Simulation summary

With PBEsol, we obtain for PtPd3Te8 (#164) a density of states within about 0.4 eV of the Fermi level of 0.466 states/eV per atom, a shear modulus (Hill average) of 34.10 GPa, a Young's modulus (Hill average) of 87.99 GPa, an elastic constant C11 of 138.6 GPa, an elastic constant C12 of 53.78 GPa and an elastic constant C13 of 46.83 GPa.

Calculations on the neutral iridium vacancy in YTiIr2Al (#119) (cell size N_atoms = 25) with PBEsol yield a density of states within about 0.4 eV of the Fermi level of 0.782 states/eV per atom.

With HISS, we obtain for neutral zinc on the selenium site in Cu2ZnAlSe4 (#121) (cell size N_atoms = 32) a density of states within about 0.4 eV of the Fermi level of 0.303 states/eV per atom.

Calculations on a hafnium-on-titanium substitution in ZrTiMoCu (#216) (1 out of 8) with BEEF-vdW yield a density of states within about 0.4 eV of the Fermi level of 0.783 states/eV per atom.

With r²SCAN, we obtain for neutral platinum on the zinc site in WPt6Zn (#123) (cell size N_atoms = 32) a density of states within about 0.4 eV of the Fermi level of 0.630 states/eV per atom.

Calculations on YMnC2 (#194) with AM05 yield a density of states within about 0.4 eV of the Fermi level of 0.465 states/eV per atom, a spin polarisation near the Fermi level of 8.80 % and a largest spin moment on one atom of 2.220 μB.

With OFR2, we obtain for a tungsten-on-copper substitution in CuMoO4-III (1 out of 4) (remark: not the ground state) a density of states within about 0.4 eV of the Fermi level of 0.288 states/eV per atom, a net spin moment of the cell of 0.001 μB and a largest spin moment on one atom of 0.000 μB.

With LDA, we obtain for Au2Cu8Ge (#12) a density of states within about 0.4 eV of the Fermi level of 0.319 states/eV per atom.

Calculations on a neutral Mo vacancy (site 2 of 2) in NbMo2Se2Te4 (P3m1) (36-atom cell) with HSE06 (remark: doubtful: the cells may differ in a second way, such as a distortion that only some of them made, so their differences needn't come from the stated change) yield a density of states within about 0.4 eV of the Fermi level of 0.344 states/eV per atom.

Calculations on a tantalum-on-calcium substitution (site 2 of 3) in Ca2MgAg3 (#164) (1 out of 12) with r²SCAN yield a density of states within about 0.4 eV of the Fermi level of 0.522 states/eV per atom.

Calculations on an arsenic-on-aluminum substitution in purple plague (AuAl2) (#225) (1 out of 16) with r²SCAN-L yield a density of states within about 0.4 eV of the Fermi level of 0.284 states/eV per atom.

Calculations on Ti3Pt5Ag4 (Cm) with r²SCAN yield a density of states within about 0.4 eV of the Fermi level of 0.711 states/eV per atom.

With MN15-L, we obtain for Nb2Cr3Al (R-3m) a density of states within about 0.4 eV of the Fermi level of 0.588 states/eV per atom.

Calculations on a neutral boron interstitial in Sc3Ir3BGe2 (#157) (cell size N_atoms = 27) with PBEsol yield a density of states within about 0.4 eV of the Fermi level of 0.301 states/eV per atom.

With r²SCAN, we obtain for a cobalt-on-chromium substitution in Sc2CrC2 (#12) (1 out of 6) a density of states within about 0.4 eV of the Fermi level of 0.556 states/eV per atom.

With r²SCAN+SOC, we obtain for neutral silicon on the antimony site in Sc5Si2Sb (#69) (cell size N_atoms = 32) a density of states within about 0.4 eV of the Fermi level of 1.099 states/eV per atom.

With r²SCAN+D3(BJ), we obtain for YAlSn2 (#123) a density of states within about 0.4 eV of the Fermi level of 0.430 states/eV per atom.

With rev-vdW-DF2, we obtain for AlTaSe2S2 (P-1) a density of states within about 0.4 eV of the Fermi level of 0.201 states/eV per atom.

Calculations on the neutral niobium vacancy (site 1 of 2) in TaNb2WP4 (#25) (cell size N_atoms = 32) with r²SCAN+SOC (remark: doubtful: the average over energy may be far from the value at the Fermi level itself, and can even change the other way) yield a density of states within about 0.4 eV of the Fermi level of 0.324 states/eV per atom.

Calculations on HfTa5N6 (#164) with HSE06 yield a density of states within about 0.4 eV of the Fermi level of 0.229 states/eV per atom.

Calculations on neutral iridium on the scandium site in Sc3Ir2Ga3 (#157) (cell size N_atoms = 24) with HSE06 yield a density of states within about 0.4 eV of the Fermi level of 0.453 states/eV per atom.

Calculations on a neutral hafnium interstitial in HfTi2SnS8 (#10) (cell size N_atoms = 24) with rev-vdW-DF2 yield a density of states within about 0.4 eV of the Fermi level of 0.442 states/eV per atom.

With r²SCAN, we obtain for a neutral Zr vacancy in ZrNbZn6 (P4/mmm) (32-atom cell) a density of states within about 0.4 eV of the Fermi level of 0.547 states/eV per atom.

Calculations on a tantalum-on-titanium substitution in TiMo2Al8 (#8) (1 out of 5) with TM yield a density of states within about 0.4 eV of the Fermi level of 0.412 states/eV per atom.

Calculations on Mn6N (#12) with r²SCAN+rVV10 yield a density of states within about 0.4 eV of the Fermi level of 1.103 states/eV per atom.

Calculations on Ag substituting for Zn in Pd7Au3Zn2 (Fmmm) (1 in 6) with r²SCAN+D3(BJ)+SOC yield a density of states within about 0.4 eV of the Fermi level of 0.661 states/eV per atom.

Calculations on neutral thorium on the indium site in Th2Pd2In (#127) (cell size N_atoms = 30) with r²SCAN yield a density of states within about 0.4 eV of the Fermi level of 0.749 states/eV per atom.

Calculations on Sc4SiAsS2 (P2/m) with r²SCAN+SOC yield a density of states within about 0.4 eV of the Fermi level of 0.269 states/eV per atom.

With HSEsol, we obtain for the neutral calcium vacancy (3-fold site) in SrCa4Ag2 (#11) (cell size N_atoms = 28) a density of states within about 0.4 eV of the Fermi level of 0.690 states/eV per atom.

Calculations on a rubidium-on-barium substitution in double perovskite Ba2CaReO6 (#225) (1 out of 8) with PBEsol yield a density of states within about 0.4 eV of the Fermi level of 0.387 states/eV per atom.

With HSE06, we obtain for a lithium-on-palladium substitution (13-fold site) in Pd3Ge (#140) (1 out of 24) a density of states within about 0.4 eV of the Fermi level of 0.208 states/eV per atom.

Calculations on HfAgZn (#189) with r²SCAN+SOC yield a density of states within about 0.4 eV of the Fermi level of 0.550 states/eV per atom.